{"formula": "TiHfO₄(001) surface", "sg": "P2₁, monoclinic", "case": "5.1 Å film", "xc": "PBEsol", "electron affinity χ [eV]": 1.81}
{"formula": "HgCd₃Te₄(010) surface", "sg": "Cm, monoclinic", "case": "4.6 Å film", "xc": "PBEsol", "electron affinity χ [eV]": 3.41}
{"formula": "rhombohedral In₂O₃(10-11) surface", "case": "9.2 Å film", "xc": "RPBE", "electron affinity χ [eV]": 5.54, "measured": "In2O3 (Ia-3): electron affinity = 4.5 eV"}
{"formula": "SnBiSbTe4", "sg": "R3m", "case": "sheet, 1 layer", "xc": "rev-vdW-DF2", "electron affinity χ [eV]": 4.52}
{"formula": "Al₂SeS(100) surface", "sg": "Pmn2₁, orthorhombic", "case": "7.5 Å film", "xc": "HSE06@PBE", "electron affinity χ [eV]": 3.69}
{"formula": "β-Ag₂Te(010) surface", "case": "6.8 Å film", "xc": "PBE", "electron affinity χ [eV]": 4.03}
{"formula": "InAs(110) surface", "case": "17.2 Å film", "xc": "PBE", "electron affinity χ [eV]": 4.37, "measured": "electron affinity = 4.9 eV (single crystal, (110) face, photoelectric threshold minus gap)"}
{"formula": "Mo₄SSe₇", "sg": "Cm, monoclinic", "case": "nanosheet, 2 layers", "xc": "rev-vdW-DF2", "remark": "doubtful", "electron affinity χ [eV]": 4.07}
{"formula": "GdKOSe(11-20) surface", "sg": "R3m, rhombohedral", "case": "5.8 Å film", "xc": "PBE", "electron affinity χ [eV]": 2.48}
{"formula": "3R-MoS₂", "case": "nanosheet, 3 layers", "xc": "PBE+D3(BJ)", "remark": "doubtful", "electron affinity χ [eV]": 4.16, "measured": "MoS2 (P63/mmc): electron affinity = 4 eV"}
{"formula": "AlLiF₄", "case": "(110) thin film, about 9 Å thick, with Cl for the outermost F", "xc": "r2SCAN", "electron affinity χ [eV]": 2.48}
{"formula": "alpha-quartz GeO₂(0001) surface", "case": "19.0 Å film", "xc": "HSE06@PBE", "electron affinity χ [eV]": 4.48}
{"formula": "TaYO₄(010) surface", "sg": "P2₁/c, monoclinic", "case": "9.9 Å film", "xc": "PBE", "electron affinity χ [eV]": 3.51}
{"formula": "Al₂Ga₃Sb₅(11-20) surface", "sg": "R3m, rhombohedral", "case": "8.8 Å film", "xc": "LDA", "electron affinity χ [eV]": 4.14}
{"formula": "CaSrPBr(110) surface", "sg": "P4/mmm, tetragonal", "case": "12.3 Å film", "xc": "PBE", "electron affinity χ [eV]": 2.58}
{"formula": "GaAlO₃(11-20) surface", "sg": "R3c, rhombohedral", "case": "7.3 Å film", "xc": "PBE+D4", "electron affinity χ [eV]": 4.57}